Simulation summary

Q: What does DFT-HSE06 give for HfRuCoAl (110) [F-43m, no. 216] (d_slab = 8.6 Å)?
A: The calculated band-gap energy is 0.00 eV.

Task: estimate the DFT-PBEsol result for indium incorporated on the aluminum sublattice in Ag2TlAlS4 [I-4, no. 82] (substituted fraction x = 1/4).
Answer: ΔE_sub 1.35 eV

Task: estimate the DFT-r2SCAN result for the (100) surface of Mg2HgZnSe4 [I-42m] (14.8 Å film).
Answer: calculated direct gap E_g,dir 1.736 eV

Task: estimate the DFT-PBEsol result for a neutral vacant silver site in AgS2 [Pa-3, no. 205] (simulation box of 24 atoms).
Answer: DOS near E_F (about ±0.4 eV) 0.438 states/eV per atom